Computed values

| Compound | Case | Functional | Remark | Binding energy to a neighboring Ti vacancy (positive = attractive) [eV] | Relative activation energy for vacancy hopping vs Ti (barrier difference less binding) [eV] |
|---|---|---|---|---|---|
| Bi_Ti in a-Ti₄₂Si₈N₅₀ | site average | RPBE on r²SCAN geometries | not checked against measurements; a learned potential made the glass; some hops differ from the host atom's; some hops don't start from their lowest state; only 2 sites gave a value; sites were chosen for an easy hop of the host's atom | 0.51 | -1.14 |
| Pt_Ti in a-TiB₂ | site average | r2SCAN meta-GGA | not checked against measurements; a learned potential made the glass; some hops differ from the host atom's; sites were chosen for an easy hop of the host's atom | 0.10 | -0.94 |